Calculations on monoclinic cesium lead uranium sulfide (Cs2PbUS4) [P2/m, no. 10] with r2SCAN+rVV10 yield a mean Bader basin volume (Cs) of 36.9 Å³, a mean Bader basin volume (Pb) of 25.3 Å³, a mean Bader basin volume (U) of 20.4 Å³ and a mean Bader basin volume (S) of 31.6 Å³.
With DFT-r2SCAN, we obtain for Na2OsCdH6 [P-3m1] a distance to the next valence band of 0.00 eV.
With r2SCAN+SOC, we obtain for C2H6Te2 [C2/c] a r2SCAN gap with the coupling of 1.60 eV.
Calculations on orthorhombic cesium tin molybdenum fluoride (CsSnMoF6) [Imma, no. 74] with r2SCAN+U shifted to the HSE06 gap yield a refractive index at 589 nm (along a) of 1.74, a refractive index at 589 nm (along b) of 1.70 and a refractive index at 589 nm (along c) of 1.73.
Calculations on tetragonal CaCo2SiAs [I4mm, no. 107] with DFT-r2SCAN yield a mean Bader basin volume (Ca) of 12.6 Å³, a mean Bader basin volume (Co) of 13.8 Å³, a mean Bader basin volume (Si) of 16.1 Å³ and a mean Bader basin volume (As) of 20.7 Å³.
With DFT-r2SCAN, we obtain for tetragonal NbNi3Ga2 intermetallic [P4/mmm, no. 123] a nearest neighbours (Ni–Ga) of 2.44 Å and a nearest neighbours (Nb–Ni) of 2.72 Å.
Calculations on rhombohedral strontium cobalt oxide (Sr4CoO6) [R-3c, no. 167] with r2SCAN+U yield an energy above hull of 20 meV/atom and a density of 5.35 g/cm³.
With DFT-r2SCAN, we obtain for orthorhombic ordered VW0.5Mo1.5 [Cmmm, no. 65] a bulk modulus of 257 GPa.
Calculations on orthorhombic SrNi6In6 intermetallic [Immm, no. 71] with DFT-r2SCAN yield a states at the Fermi level per eV per atom of its element (Sr 4d) of 0.45, a states at the Fermi level per eV per atom of its element (Ni 3d) of 0.69, a states at the Fermi level per eV per atom of its element (In 5s) of 0.044 and a states at the Fermi level per eV per atom of its element (In 5p) of 0.38.
Calculations on La2Nb2Ge2N [I4/mmm] with DFT-r2SCAN yield a bulk over shear modulus of 1.77, a longitudinal sound speed of 5.07 km/s, a transverse sound speed of 2.87 km/s, a mean sound speed of 3.20 km/s, a Debye temperature of 345 K and a minimum lattice thermal conductivity of 0.79 W/(m K).
Calculations on Ba3Bi2O8 [R-3m] with DFT-r2SCAN yield a distance to the next valence band of 0.03 eV.
Calculations on orthorhombic lithium gadolinium oxide (LiGdO2) [Pnma, no. 62] with DFT-HSE06 yield a theoretical least direct gap of 5.97 eV.